Simulation summary

Th5Be4Ga2Ge2Si3 (0001) [P-6m2] by r2SCAN => surface energy γ 0.5 J m-2
Zr2SiAsSe2 (0 1 1) [Pmmm] by r2SCAN => surface energy γ 0.5 J m-2
Hf3NiPt2 [Pnma], (100) surface, no spin by r2SCAN => surface energy γ 2.0 J m-2
LiCuAl [Imma], (100) surface by r2SCAN => surface energy γ 1.2 J m-2
Ba4CaMgH12 [P-3m1], (01-11) surface by r2SCAN => surface energy γ 0.5 J m-2
Fe7Ga (1 1 2) [I4/mmm] by r2SCAN => surface energy γ 2.3 J m-2
BaGa4Se7 (1 0 -1) [Pc] by r2SCAN+rVV10 => surface energy γ 0.5 J m-2
BeZnGa2As2Te2 (1 1 0) [P2221] by r2SCAN => surface energy γ 0.5 J m-2
MgZrNi4 (3 3 1) [F-43m], NM calculation by r2SCAN => surface energy γ 2.2 J m-2
Ag12Ge6OS12 (1 2 0) [P1] by r2SCAN => surface energy γ 0.4 J m-2
Sc8C2N3 (0 0 1) [C2/m] by r2SCAN => surface energy γ 1.8 J m-2
ReAu11Bi6Sb12Te6 (11-21) [P-3] by r2SCAN (remark: perhaps lowered by a distortion) => surface energy γ 0.4 J m-2
AgSbTe2 [P4/mmm], (211) surface by r2SCAN+rVV10 => surface energy γ 0.4 J m-2
WGe2 (1 0 1) [I4/mmm] by r2SCAN => surface energy γ 1.5 J m-2
orthorhombic SiS2 (0 1 0) by r2SCAN+rVV10 => surface energy γ 0.1 J m-2
NaTaTe2 [P63/mmc], (10-10) surface by r2SCAN+rVV10 => surface energy γ 0.5 J m-2
Ag2PbO2 (2 1 1) [C2/c] by r2SCAN => surface energy γ 0.5 J m-2
HfGaAl2 (1 1 2) [I4/mmm] by r2SCAN => surface energy γ 1.6 J m-2
Ti3Cu2O [P4132], (110) surface by r2SCAN => surface energy γ 2.0 J m-2
hexagonal Co2Ge (10-13) [P63/mmc] by r2SCAN (remark: perhaps lowered by a distortion) => surface energy γ 1.5 J m-2
CoGaSn (0001) [R-3m], NM calculation by r2SCAN => surface energy γ 0.8 J m-2
Cu2SiTe3 (0 0 1) [Cc] by r2SCAN (remark: may be polar) => surface energy γ 0.4 J m-2
NiAlBO4 [Pnma], (121) surface by r2SCAN+U => surface energy γ 1.6 J m-2
YBiO3 (10-10) [R3c] by r2SCAN => surface energy γ 0.9 J m-2
Ga4SnO7 (1 0 1) [Pmn21] by r2SCAN (remark: may be polar) => surface energy γ 1.0 J m-2
ScCo2Sb (1 1 0) [Fm-3m] by r2SCAN => surface energy γ 1.6 J m-2
LiTbSe2 [R-3m], (10-14) surface by r2SCAN => surface energy γ 0.5 J m-2
LiCu3ZnSi2S7 (0 1 0) [Cc] by r2SCAN => surface energy γ 0.4 J m-2
Ba2HfTaO6 (0 0 1) [P4/mmm] by r2SCAN => surface energy γ 1.2 J m-2
Ti3O5(OH)2 (4 0 1) [Cm] by r2SCAN (remark: perhaps lowered by a distortion) => surface energy γ 0.6 J m-2
Sc2TeSe2 [Immm], (010) surface by r2SCAN => surface energy γ 0.3 J m-2
Tc3As7 (3 2 1) [Im-3m] by r2SCAN+rVV10 => surface energy γ 1.2 J m-2